{"compound": "Ca5Si2Sb", "space_group": "I4/mcm", "method": "r²SCAN", "formation energy relative to the convex hull [meV atom⁻¹]": 0.0, "atomisation energy per atom [eV per atom]": 3.60, "ΔE_f with SOC [eV per atom]": -0.808}
{"compound": "triclinic CrO6V2", "space_group": "P-1, triclinic", "method": "r2SCAN+U", "formation energy relative to the convex hull [meV atom⁻¹]": 49, "volumetric mass density [g/cm3]": 3.68}
{"compound": "monoclinic O11SrV6", "space_group": "P21/m, monoclinic", "method": "r2SCAN+U", "formation energy relative to the convex hull [meV atom⁻¹]": 5}
{"compound": "cubic Co4TiZn", "space_group": "F-43m, cubic", "method": "r²SCAN", "formation energy relative to the convex hull [meV atom⁻¹]": 66}
{"compound": "La3NbN4", "space_group": "Pmn21", "method": "r²SCAN", "formation energy relative to the convex hull [meV atom⁻¹]": 65}
{"compound": "rhombohedral I6KLi2Np", "space_group": "R3, rhombohedral", "method": "r2SCAN+rVV10", "formation energy relative to the convex hull [meV atom⁻¹]": 51}
{"compound": "LaTh2PuS4", "space_group": "P2/m", "method": "r²SCAN", "formation energy relative to the convex hull [meV atom⁻¹]": 19}
{"compound": "orthorhombic Al3TiV2", "space_group": "Cmmm, orthorhombic", "method": "r²SCAN", "formation energy relative to the convex hull [meV atom⁻¹]": 20}
{"compound": "La4CoBr5", "space_group": "C2/m", "method": "r2SCAN+rVV10", "formation energy relative to the convex hull [meV atom⁻¹]": 15, "atomisation energy per atom [eV per atom]": 4.54, "volumetric mass density [g/cm3]": 5.06}
{"compound": "orthorhombic AsP5Y7", "space_group": "Cmcm, orthorhombic", "method": "r²SCAN", "formation energy relative to the convex hull [meV atom⁻¹]": 1, "density of states at the Fermi energy [per eV per atom]": 0.31, "unrenormalized Sommerfeld coefficient γ_0 [mJ/(mol K²)]": 9.4}
{"compound": "WTcTe4", "space_group": "P1", "method": "r2SCAN+rVV10", "formation energy relative to the convex hull [meV atom⁻¹]": 9, "atomisation energy per atom [eV per atom]": 4.38, "density of states at the Fermi energy [per eV per atom]": 0.05, "unrenormalized Sommerfeld coefficient γ_0 [mJ/(mol K²)]": 0.66, "volumetric mass density [g/cm3]": 8.43, "ΔE_f with SOC [eV per atom]": -0.185}
{"compound": "Mg2AuIn8", "space_group": "P4/mmm", "method": "r²SCAN", "formation energy relative to the convex hull [meV atom⁻¹]": 72}